DFT results

1. pristine monoclinic HfO$_2$(001), F atom (bonded to N; one of 2 alike) of intact adsorbed NF3, coverage 0.95 per nm²: HSE06 ΔSCF on r2SCAN+rVV10 geometries (remark: its lab check passed, but had no case like this; the surface is metastable, as it has a lower form; at best metastable, as a reacted form is lower; less sure, as electrons probably drifted into a level that the hole pulls down) core-level F 1s binding energy (from the vacuum level of the adsorbate-free surface, calibrated to one measured line) 694.75 eV